Simulation summary

Crystal  Case  Functional  Calculated smallest direct gap [eV]
Li2TlCl3  (010) film, about 8 Å thick (on the ordered crystal's own axes), with In for the outermost Tl  HISS+SOC  4.337